Computed values

With DD-PBE0 on HSE06 geometries, we obtain for Fe at the Hf position (FeHf) in hafnon (HfSiO₄) (charge -1, spin 5/2, about D2d symmetry, nucleus: O with 1 Si at 1.61 Å, 1 Hf at 2.06 Å and 1 Fe at 2.32 Å, 2.32 Å from the atom with the most spin, mean of 4 alike) a ¹⁷O Fermi contact term of -6.26 MHz, an electron–nuclear dipolar coupling constant T for ¹⁷O (A∥ = A_iso + 2T) of -2.60 MHz, an eQV_zz/h at the ¹⁷O nucleus of -2.92 MHz and a ∫(ρ↑ − ρ↓) dV over the atom's Voronoi cell of 0.059 electrons. With PBEsol on HSE06 geometries, we obtain for Ir at the Ti position (IrTi) in rutile (TiO₂) (charge +2, spin 3/2, about D2h symmetry, nucleus: Ti with 6 O at 1.86 to 2.06 Å, 3.06 Å from the atom with the most spin, mean of 2 alike) (remark: hardly checked against measurements for such a metal) a ⁴⁷Ti Fermi contact term a_iso of -3.74 MHz and a ⁴⁷Ti anisotropic hyperfine coupling b (A∥ = a + 2b) of -0.75 MHz. With binary-encounter-Bethe (BEB) theory on G0W0 levels//ωB97X-D3(BJ), we obtain for gaseous [AlMe2(OiPr)]2 (name: isopropoxodimethylaluminium dimer) (remark: not checked against measurements) a total electron-impact ionization cross section at 70 eV of 39.6 Å², a total electron-impact ionization cross section at 100 eV of 38.4 Å², a total electron-impact ionization cross section at 200 eV of 30.2 Å², a total electron-impact ionization cross section at 500 eV of 17.6 Å² and a total electron-impact ionization cross section at 1000 eV of 10.6 Å². Calculations on the band of the rock of CH3 bonded to C (mixed with the C-C stretch of CH3 bonded to C; the 3rd highest in wavenumber of 5 such; 4 modes per cell) at the reacting site after the step O-SiMe3* + [AlMe2(OiPr)]2 → O-Al2Me3(OiPr)2* + SiMe4 (earlier: SiMe3(NMe2) binds at O-H and loses NMe2 as HNMe2) on α-cristobalite SiO2(101) with 4.9 single silanols per nm² (1.6 nm² cell) with PBEsol (remark: such values missed their lab check in r2SCAN+rVV10; the product may have lower forms) yield an intensity-weighted mean harmonic frequency of 898 cm^-1. With LC-ωPBE-D3(BJ)/SMD//B3LYP-D4 with no outer waters, we obtain for the aqueous conversion of [Al(C2H4NO2)(H2O)4]²⁺ (octahedral, singlet, ligand bound by 1 amine N and 1 carboxyl O) to [Al(C2H5NO2)(OH)(H2O)3]²⁺ (trigonal bipyramidal, singlet, ligand bound by 1 carboxyl O, protonated at amine N) (balanced by liquid water; ligand, in any protonation state: glycinate) (remark: not checked against measurements) a standard Gibbs energy change (ΔG°, 25 °C) of 25.1 kJ mol⁻¹. With PBEsol on HSE06 geometries, we obtain for a pair made of substitutional Se and substitutional Sn (SeSi–SnSi) in diamond cubic Si (charge +1, spin 1/2, about C3v symmetry, nucleus: Si with 3 Si at 2.34 Å and 1 Se at 2.51 Å, with the most spin, mean of 3 alike) (remark: probably depends on the cell's size) a ∫(ρ↑ − ρ↓) dV over the atom's Voronoi cell of 0.100 electrons. Calculations on the band of the antisymmetric Ru-O stretch of O bonded to three Ru (2 modes per cell) at the reacting site after the step OMe* → O* + CH3* (earlier: OMe is adsorbed alone) on Ru(0001) (clean) (1.0 nm² cell) with rev-vdW-DF2 (remark: the product may have lower forms) yield a d_avg of the bonds involved in the stretching mode of 2.001 angstrom. Calculations on a C atom (bonded to 3 H and N; C-N 1.47 Å; one of 5 alike) of intact adsorbed Al(NMe2)3 on Ir(111) (clean surface) (coverage 0.98 per nm²) with RPBE ΔSCF on r2SCAN+rVV10 geometries (remark: not checked against measurements) yield a core-level C 1s binding-energy shift (relative to C bonded to 3 H and N in gaseous Al(NMe2)3, after adding the adsorbate-free surface's work function) of -0.66 eV. With HSE06, we obtain for a C vacancy near the SiO₂ interface on both polar faces of 4H-SiC (model 3) (3.2 Å into the 4H-SiC from interface 2, the C face, (000-1), of 4H-SiC against SiO2, at a site bonded to 4 Si) (remark: one site in one model; a metastable level; includes a wider rearrangement of the stack; the carrier is trapped on other atoms nearby; involves a charge that breaks a bond of the interface's own; this method missed its lab check; includes rebonding) an optical transition level for charge 0 → -1 above EV of 4H-SiC of 3.58 eV, a Franck-Condon shift in the final state of the 0 → -1 charge transition of 0.62 eV, an optical transition level for charge -1 → 0 above EV of 4H-SiC of 1.12 eV, a Franck-Condon shift in the final state of the -1 → 0 charge transition of 1.84 eV and a mass-weighted displacement ΔQ between charge states 0 and -1 of 9.2 amu^½ Å. Calculations on an O atom (bonded to 3 Ga; 3.41 Å from the defect) at interstitial H (charge +1; as a hydroxyl; nearest metals Ga at 2.4 Å, Ga at 2.5 Å, Ga at 2.5 Å, Ga at 2.6 Å and Ga at 3.0 Å) in Ga₂O₃ (amorphous) with LAK on r2SCAN geometries (remark: such values missed their lab check; a learned potential made the glass) yield a ¹⁷O quadrupolar coupling constant C_Q of 4.91 MHz. With r2SCAN, we obtain for Hf at the Y position (HfY) in bixbyite Y₂O₃ (on the Y site with 6 O neighbours at a mean 2.28 Å, net spin 0 μB at charge +1 and 1 μB at charge 0, in a metastable form at charge +1) (remark: the host also self-traps holes; such values missed their lab check) a luminescence band width at 0 K for capture of a hole by the defect with charge 0 of 0.55 eV. Calculations on an ordered monolayer of the phosphonic acid C12H27O3P (R-PO(OH)2 → RPO3* + H2, R = dodecyl) on unmodified rhodium (111) (4.6 molecules per nm², 2 per cell) with optB88-vdW on rev-vdW-DF2 geometries (remark: not checked against measurements; noisy by about 0.05 eV) yield a WF of the uncoated surface of 5.47 eV. Calculations on the reaction NH* → H* + N* on Al/Cu-terminated θ-CuAl2(101) with harmonic transition-state theory on rev-vdW-DF2 (remark: this method missed its lab check on barriers) yield a log₁₀ of the forward rate constant kf (s⁻¹) at 200 °C of 1.3, a log₁₀ of the forward rate constant kf (s⁻¹) at 300 °C of 3.4 and a log₁₀ of the forward rate constant kf (s⁻¹) at 400 °C of 4.9. Calculations on the gas-phase abstraction Ru(cymene)(chd) + CH3 → Ru(cyclo[CH2CHCHCHCHCH])(cymene) + CH4 (chd: 1,3-cyclohexadiene, cymene: p-cymene) with ωB97X-D3(BJ) yield a partial atomic charge (Hirshfeld) on Ru in product 1 of 0.29 e, a length of the newly formed C–H bond in the second product of 1.10 angstrom, a MBO of the newly formed C–H bond in product 2 of 1.00 and a C Hirshfeld charge (product 2) of -0.17 e. Calculations on Cu at the Sn position (CuSn) in rutile SnO₂ (space group P4₂/mnm) (charge 0, spin 3/2, about C2v symmetry, nucleus: Sn with 6 O at 2.05 to 2.08 Å, 3.69 Å from the atom with the most spin, mean of 4 alike) with PBEsol on HSE06 geometries (remark: the ground state is unsure) yield a ∫(ρ↑ − ρ↓) dV over the atom's Voronoi cell of 0.002 electrons. Calculations on an ordered monolayer of the alcohol C8H18O (R-OH → RO* + H*, R = octyl, H* on a surface anion) on bare α-Al₂O₃(11̄02) slab (2.74 molecules per nm², 2 per cell) with r2SCAN+rVV10 on rev-vdW-DF2 geometries (remark: not checked against measurements) yield a reaction energy per molecule relative to the uncoated surface and gas-phase molecules (negative = favorable) of -2.45 eV.